1. Y₂ZnIn (space group P4/mmm), uniaxially strained by -2.4% along [001]: PBEsol+SOC density of states within about 0.2 eV of the Fermi energy 0.737 states/eV per atom, ⟨v_F⟩ 3.025 10⁵ m/s
2. FeAl (space group Imma), +3% biaxial strain in (001), no Poisson relaxation: HSE06 (remark: doubtful: it relaxed to a cell whose proportions differ from the given one's by over 8%) net magnetization 1.3 μB/atom
3. CdZnSi₂SbP₃ (space group P1), at 4 GPa: r2SCAN (remark: without LO-TO splitting) maximum zone-center phonon frequency (no LO-TO splitting) 500 cm-1
4. Hf₂GaN (space group P6₃/mmc), +1.5% strain along [1-100], no Poisson relaxation: r2SCAN mean nearest-neighbour (NN) spacing 2.403 Å, d_min(Hf–first shell) 2.244 Å, maximum first-shell Hf–neighbour separation r_max 2.262 Å
5. Rb₂NaLuF₆ (space group I4/m): r2SCAN formation energy per atom -3.6 eV atom⁻¹
6. ZrPd₂O₆ (space group P-31m): SevenNet-l3i5 (machine-learned potential) G_VRH 74.77 GPa, Hill-averaged Young's modulus 198.0 GPa, single-crystal elastic constant C11 309.4 GPa, single-crystal elastic constant C12 169.9 GPa, single-crystal elastic constant C13 142.7 GPa, single-crystal elastic constant C33 209.6 GPa
7. Ag₄I₃Br (space group I-42m): SevenNet-0 (machine-learned potential) bulk elastic modulus 23 GPa
8. O (space group P4₂/mnm): PBEsol+D3(BJ) (remark: doubtful: it relaxed to a cell whose proportions differ from the given one's by over 8%; without LO-TO splitting) maximum zone-center phonon frequency (no LO-TO splitting) 1598 cm-1
9. LuAl (space group Pm-3m): r2SCAN volume 21 A^3/atom
10. FeGa3 (space group P42/mnm): PBEsol lowest optical-branch frequency at the BZ center (negative for an imaginary mode) 66.99 cm-1
11. Pb₃SnS₄ (space group P4/mmm): PBEsol formation energy per atom -0.5 eV atom⁻¹
12. KLiCdO₂ (space group P3m1): r2SCAN formation energy per atom -1.5 eV atom⁻¹